r2SCAN run on MgIr2Zn3Si2 (magnesium iridium zinc silicide) (space group P3m1) finished: mean Bader charge (Mg) = 1.62 e, mean Bader charge (Ir) = -2.43 e, mean Bader charge (Zn) = 0.36 e, mean Bader charge (Si) = 1.08 e
r2SCAN run on Ba7Ti2Ta4O21 (barium titanium tantalum oxide) (space group R-3m) finished: mean Bader charge (Ba) = 1.60 e, mean Bader charge (Ti) = 2.30 e, mean Bader charge (Ta) = 2.91 e, mean Bader charge (O) = -1.31 e
r2SCAN run on Cl3Re6Se8Tl (space group P-1) finished: mean Bader charge (Tl) = 0.76 e, mean Bader charge (Re) = 0.79 e, mean Bader charge (Se) = -0.46 e, mean Bader charge (Cl) = -0.61 e
r2SCAN run on GaSnIrS2 (gallium tin iridium sulfide) (space group Cm) finished: mean Bader charge (Ga) = 0.95 e, mean Bader charge (Sn) = 1.12 e, mean Bader charge (Ir) = -0.40 e, mean Bader charge (S) = -0.83 e
r2SCAN run on Sc2MnFe2 (space group Pmmn) finished: mean Bader charge (Sc) = 1.44 e, mean Bader charge (Mn) = -0.48 e, mean Bader charge (Fe) = -1.20 e
r2SCAN run on La-Pd-Cu-Al compound La3Pd2CuAl3 (space group P-62m) finished: mean Bader charge (La) = 1.37 e, mean Bader charge (Pd) = -1.45 e, mean Bader charge (Cu) = -1.66 e, mean Bader charge (Al) = 0.16 e
r2SCAN run on Mg2NiRhSb2 (magnesium nickel rhodium antimonide) (space group Ibam) finished: mean Bader charge (Mg) = 1.59 e, mean Bader charge (Ni) = -0.50 e, mean Bader charge (Rh) = -1.10 e, mean Bader charge (Sb) = -0.79 e
r2SCAN run on ScZr2ZnO (scandium zirconium zinc oxide) (space group P4/mmm) finished: mean Bader charge (Sc) = 1.31 e, mean Bader charge (Zr) = 0.93 e, mean Bader charge (Zn) = -1.58 e, mean Bader charge (O) = -1.61 e
r2SCAN run on Zr-Ag-Au-In compound ZrAgAuIn (space group F-43m) finished: mean Bader charge (Zr) = 1.63 e, mean Bader charge (Ag) = -0.65 e, mean Bader charge (Au) = -1.29 e, mean Bader charge (In) = 0.32 e
r2SCAN+rVV10 run on Tl4SbBr7 (space group C2/m) finished: mean Bader charge (Tl) = 0.71 e, mean Bader charge (Sb) = 1.41 e, mean Bader charge (Br) = -0.61 e
r2SCAN run on Ag3TaF8 (silver tantalum fluoride) (space group C2/c) finished: mean Bader charge (Ag) = 0.82 e, mean Bader charge (Ta) = 3.28 e, mean Bader charge (F) = -0.72 e
r2SCAN+U run on CoPtNpO6 (cobalt platinum neptunium oxide) (space group P-31c) finished: mean Bader charge (Co) = 1.51 e, mean Bader charge (Pt) = 1.59 e, mean Bader charge (Np) = 2.78 e, mean Bader charge (O) = -0.98 e
r2SCAN+rVV10 run on CsPbRuBr6 (cesium lead ruthenium bromide) (space group C2) finished: mean Bader charge (Cs) = 0.86 e, mean Bader charge (Pb) = 1.19 e, mean Bader charge (Ru) = 0.95 e, mean Bader charge (Br) = -0.50 e
r2SCAN run on Rh2SnSi (rhodium tin silicide) (space group P21/c) finished: mean Bader charge (Rh) = -0.78 e, mean Bader charge (Sn) = 0.68 e, mean Bader charge (Si) = 0.88 e
r2SCAN+rVV10 run on AsRhS4 (space group C2/m) finished: mean Bader charge (Rh) = 0.64 e, mean Bader charge (As) = 1.10 e, mean Bader charge (S) = -0.44 e
r2SCAN run on GaAl2Ge (gallium aluminum germanide) (space group R3m) finished: mean Bader charge (Ga) = -1.05 e, mean Bader charge (Al) = 1.31 e, mean Bader charge (Ge) = -1.57 e